Computed values

According to r²SCAN, tetragonal F1 Gd1 S1 [P4/nmm, no. 129] has a net spin moment of 2.33 Bohr magnetons per atom.

At the optB88-vdW level, Ca2IrNi [R3m] shows a net spin moment of 0.00 Bohr magnetons per atom.

According to HSE03, monoclinic Br1 Cl1 Cu1 [P21/m, no. 11] (remark: doubtful) has a net spin moment of 0.33 Bohr magnetons per atom.

According to mBJ, rhombohedral BiFeO3 [R3c, no. 161] (uniaxial strain ε = -0.5% along [0001]) has a net spin moment of 0.00 Bohr magnetons per atom. Measurements on BiFeO3 (perovskite) find a saturation moment per atom of 0.01 μB (in a saturating field, 5 K, weak ferromagnetism of canted antiferromagnet, epitaxial film, SQUID magnetometry).

At the HSE12s level, Co6ZnGaPb4 [P6/mmm] (remark: doubtful: the cell isn't fully relaxed) shows a net spin moment of 0.97 Bohr magnetons per atom.

At the rVV10 level, Al3VO4Cl4 [Fmm2] shows a net spin moment of 0.17 Bohr magnetons per atom.

At the rVV10 level, trigonal Hf1 S3 Se5 V3 [P3m1, no. 156] (cell parameters taken from HfSn3S3Se5) shows a net spin moment of 0.27 Bohr magnetons per atom.

According to AM05, Rh2AgCu3 [P4/mmm] (on the lattice of Rh2AgZn3) has a net spin moment of 0.22 Bohr magnetons per atom.

According to LDA (VWN), cubic Ag2 Ni1 Ru1 [Fm-3m, no. 225] has a net spin moment of 0.56 Bohr magnetons per atom.

At the r2SCAN+D3(BJ) level, orthorhombic Cl3 F1 Rb2 V1 [Immm, no. 71] (uniaxial strain ∥ [001]: +2.4%, transverse dimensions constant) (remark: not the ground state) shows a net spin moment of 0.43 Bohr magnetons per atom.

At the MS-PBEl level, rhombohedral Cl6 Fr1 Ru1 [R-3, no. 148] (remark: not the ground state) shows a net spin moment of 0.38 Bohr magnetons per atom.

At the HSE level, monoclinic Co4 Fe6 Ni1 Pd1 [C2/m, no. 12] (remark: doubtful: it relaxed to a cell whose proportions differ from the given one's by over 8%) shows a net spin moment of 2.45 Bohr magnetons per atom.

At the LDA (VWN) level, tetragonal Fe1 Mn2 Ti3 [P4/mmm, no. 123] (ε_biax = -3% in the (001) plane) shows a net spin moment of 0.00 Bohr magnetons per atom.

At the PBEsol+SOC level, tetragonal Al1 Ir2 Mn1 [P4/mmm, no. 123] shows a net spin moment of 1.04 Bohr magnetons per atom.

At the GGA-PBEsol level, monoclinic Co3 Fe2 Mn1 Si6 [C2/m, no. 12] shows a net spin moment of 0.12 Bohr magnetons per atom.

At the GGA-PBEsol level, L21 CrCo2Al (ε_biax = +1% in the (001) plane) shows a net spin moment of 0.75 Bohr magnetons per atom. As measured, unstrained CrCo2Al (Fm-3m) has a saturation moment per atom of 0.388 μB (ground state).

At the PBEsol+SOC level, trigonal Hf2 Se8 Sn1 V1 [P3m1, no. 156] shows a net spin moment of 0.09 Bohr magnetons per atom.

At the SCAN level, tetragonal Fe2 N1 Ni1 Zn1 [P4/mmm, no. 123] shows a net spin moment of 1.01 Bohr magnetons per atom.

According to rVV10, trigonal Mn1 Te2 [P-3m1, no. 164] has a net spin moment of 1.03 Bohr magnetons per atom.

At the WC level, tetragonal Al1 Fe1 Mn2 [P4/mmm, no. 123] shows a net spin moment of 1.38 Bohr magnetons per atom.

According to r²SCAN, Ba2FeWO6 [Fm-3m] has a net spin moment of 0.40 Bohr magnetons per atom.

According to HLE17, Zn2MnI6 [P-31m] has a net spin moment of 0.55 Bohr magnetons per atom.

At the HSE level, monoclinic Mo1 S4 Te1 [P2/m, no. 10] shows a net spin moment of 0.33 Bohr magnetons per atom.

At the GGA-PBEsol level, tetragonal Ba2 Cu2 Mn1 O2 Se2 [I4/mmm, no. 139] shows a net spin moment of 0.47 Bohr magnetons per atom.